First-principles data

compound & space group & method & result \\
\hline
K4CaNp3O12 & Im-3m & DFT (r2SCAN) & root-mean-square displacement of K along one axis at 0 K 0.062 Å; root-mean-square displacement of Ca along one axis at 0 K 0.045 Å; root-mean-square displacement of Np along one axis at 0 K 0.025 Å; root-mean-square displacement of O along one axis at 0 K 0.068 Å \\
ordered W$_{0.25}$Mo$_{0.75}$ & Fm$\bar{3}$m & DFT (r2SCAN) & root-mean-square displacement of W along one axis at 0 K 0.026 Å; root-mean-square displacement of Mo along one axis at 0 K 0.030 Å \\
CaO$_2$ & C2/c & DFT (r2SCAN) & root-mean-square displacement of Ca along one axis at 0 K 0.046 Å; root-mean-square displacement of O along one axis at 0 K 0.059 Å \\
MgFeGaO$_4$ & Imma & r2SCAN+U & root-mean-square displacement of Mg along one axis at 0 K 0.048 Å; root-mean-square displacement of Fe along one axis at 0 K 0.038 Å; root-mean-square displacement of Ga along one axis at 0 K 0.036 Å; root-mean-square displacement of O along one axis at 0 K 0.052 Å \\
La$_2$Cl$_5$ & P2$_1$/m & r2SCAN+rVV10 & root-mean-square displacement of La along one axis at 0 K 0.038 Å; root-mean-square displacement of Cl along one axis at 0 K 0.058 Å \\
MgV4O10 & P-1 & r2SCAN+U & root-mean-square displacement of Mg along one axis at 0 K 0.052 Å; root-mean-square displacement of V along one axis at 0 K 0.038 Å; root-mean-square displacement of O along one axis at 0 K 0.058 Å \\
NiAs-type PtSb & P63/mmc & DFT (r2SCAN) & root-mean-square displacement of Pt along one axis at 0 K 0.036 Å; root-mean-square displacement of Sb along one axis at 0 K 0.036 Å \\
sanguite (KCuCl3) & P21/c & r2SCAN+rVV10 & root-mean-square displacement of K along one axis at 0 K 0.069 Å; root-mean-square displacement of Cu along one axis at 0 K 0.053 Å; root-mean-square displacement of Cl along one axis at 0 K 0.064 Å \\
Ca$_2$MgAsP & Cmc2$_1$ & DFT (r2SCAN) & root-mean-square displacement of Ca along one axis at 0 K 0.054 Å; root-mean-square displacement of Mg along one axis at 0 K 0.057 Å; root-mean-square displacement of As along one axis at 0 K 0.043 Å; root-mean-square displacement of P along one axis at 0 K 0.053 Å \\
CaBi$_6$O$_4$(PO$_4$)$_4$ & P$\bar{1}$ & DFT (r2SCAN) & root-mean-square displacement of Ca along one axis at 0 K 0.055 Å; root-mean-square displacement of Bi along one axis at 0 K 0.032 Å; root-mean-square displacement of P along one axis at 0 K 0.041 Å; root-mean-square displacement of O along one axis at 0 K 0.061 Å \\
HfGa$_2$ & I4$_1$/amd & DFT (r2SCAN) & root-mean-square displacement of Hf along one axis at 0 K 0.030 Å; root-mean-square displacement of Ga along one axis at 0 K 0.042 Å \\
CsGdTe$_4$ & P4/nbm & r2SCAN+rVV10 & root-mean-square displacement of Cs along one axis at 0 K 0.051 Å; root-mean-square displacement of Gd along one axis at 0 K 0.037 Å; root-mean-square displacement of Te along one axis at 0 K 0.042 Å \\
SrMn$_3$(P$_2$O$_7$)$_2$ & P2$_1$/c & r2SCAN+U & root-mean-square displacement of Sr along one axis at 0 K 0.043 Å; root-mean-square displacement of Mn along one axis at 0 K 0.045 Å; root-mean-square displacement of P along one axis at 0 K 0.041 Å; root-mean-square displacement of O along one axis at 0 K 0.059 Å \\
Ca3Sn2S7 & P63 & r2SCAN+rVV10 & root-mean-square displacement of Ca along one axis at 0 K 0.055 Å; root-mean-square displacement of Sn along one axis at 0 K 0.040 Å; root-mean-square displacement of S along one axis at 0 K 0.055 Å \\
CaAl2Si2-type BaCd$_2$As$_2$ & - & r2SCAN+rVV10 & root-mean-square displacement of Ba along one axis at 0 K 0.039 Å; root-mean-square displacement of Cd along one axis at 0 K 0.043 Å; root-mean-square displacement of As along one axis at 0 K 0.043 Å \\
Mg$_6$GaO$_8$ & Fm$\bar{3}$m & DFT (r2SCAN) & root-mean-square displacement of Mg along one axis at 0 K 0.049 Å; root-mean-square displacement of Ga along one axis at 0 K 0.036 Å; root-mean-square displacement of O along one axis at 0 K 0.052 Å \\